Simulation summary

Compound, Space group, Case, Method, Result
Cu2Hg3S4, "Pbcn, orthorhombic", -, r2SCAN+rVV10, magnetic moment 0.00 μ_B/atom
CuMg2AlS4, "I-42m, tetragonal", -, the Bethe-Salpeter equation (on r2SCAN's bands), S_1 exciton binding energy (BSE) 0.190 eV; energy spacing from the lowest singlet exciton (S_1) to the first nondark one 0.000 meV; exciton singlet–triplet splitting 29.5 meV
cubic hafnium pyrovanadate, "Pa-3, cubic", -, DFT-r2SCAN, K_0 79 GPa
wolframite-type magnesium molybdate, -, -, DFT-r2SCAN, ρ 4.70 g/cc; formation energy with respect to competing phases -41 meV atom⁻¹; cohesion energy 5.59 eV per atom
DyTiSi, P4/nmm, -, DFT-r2SCAN, volume per atom 20.5 Å³/atom
Zr2InC MAX phase, -, -, DFT-r2SCAN, surface energy of the most stable facet and termination 1.25 J m-2; work function Φ for the most stable facet and termination 4.25 eV
Y3Ru(PO4)4, P1, -, DFT-r2SCAN, volume per atom 11.2 Å³/atom
ReGe2, "C2/m, monoclinic", (10-1) facet, RPBE, vacuum work function 4.51 eV